Calculated properties

## InAlBi2 (F-43m)
MACE-MPA-0+D3(BJ) (machine-learned potential) results
incompressibility: 41 GPa